DFT results

Task: estimate the PBE result for the neutral point defect Zr_Hf in ordered Hf0.5Zr0.5N in I41/amd (32-atom host supercell).
Answer: average outward breathing displacement of the defect's nearest neighbours 0.036 angstrom and maximum change in position of a host atom 0.038 angstrom

Q: What does r2SCAN give for BGaAlP3(010) surface in Imm2 (3.6-Å-thick slab) (remark: doubtful: it includes the strain energy of another functional's geometry)?
A: The specific surface energy is 0.7 J/m2.